Calculated properties

formula  symmetry  case  theory  remark  formation energy from the elements [eV/atom]
triclinic InSb₂Se  P1̄  -  DFT (r2SCAN)  -  -0.28
monoclinic Ti₆P₂O  C2/m  -  hybrid DFT (HSE06)  doubtful: it includes the strain energy of another functional's geometry  -1.42
Y3ScSi6Ge6  Cm  -  PET-OMat-S (machine-learned potential)  -  -0.37
orthorhombic LiRuO₃  Pnma  -  BEEF-vdW  doubtful: it includes the strain energy of another functional's geometry  -1.30
orthorhombic Hf₆CN₅  Cmmm  -  DFT (r2SCAN)  -  -1.80
Pd3V2S8  P-3m1  sheet, 1 layer  r2SCAN+D3(BJ)-ATM  -  -0.65
hexagonal Y₂ScGa₆  P6/mmm  -  MACE-MPA-0 (machine-learned potential)  -  -0.61
orthorhombic Cs₃TaS₂Se₂  Fmm2  -  MACE-MPA-0 (machine-learned potential)  -  -1.24